DFT results

Calculations on monoclinic B2 Ni5 (C2/c, No. 15) with r2SCAN yield an atomic volume of 9.1 Å³ per atom.

Calculations on orthorhombic Be1 Mg1 Te2 (Pna21, No. 33) with r2SCAN yield an atomic volume of 27.8 Å³ per atom.

With r2SCAN, we obtain for monoclinic As1 Be2 P3 Si2 (C2, No. 5) an atomic volume of 17.2 Å³ per atom.

Calculations on tetragonal Al2 S1 Si1 (I-42d, No. 122) with r2SCAN yield an atomic volume of 21.6 Å³ per atom.

With r2SCAN+U, we obtain for monoclinic As2 Co1 Mg1 O7 (C2, No. 5) an atomic volume of 11.9 Å³ per atom.

Calculations on cubic Mn1 Rh3 (Pm-3m, No. 221) with revTPSS yield an atomic volume of 13.3 Å³ per atom.

With r2SCAN, we obtain for monoclinic Cr1 S3 V1 (P21/m, No. 11) an atomic volume of 17.4 Å³ per atom.

With HSE06, we obtain for rhombohedral B2 O6 Tl1 Y1 (R-3, No. 148) an atomic volume of 11.7 Å³ per atom.

With r2SCAN, we obtain for Nb3P2 (Pnma) an atomic volume of 15.9 Å³ per atom.

With r2SCAN+rVV10, we obtain for orthorhombic Ba1 In1 Sb1 (Pnma, No. 62) an atomic volume of 36.1 Å³ per atom.

With r2SCANh, we obtain for LiMgAlH6 (P321) an atomic volume of 8.8 Å³ per atom.

With HSE06, we obtain for hexagonal Cu1 La3 S7 Si1 (P63, No. 173) an atomic volume of 22.5 Å³ per atom.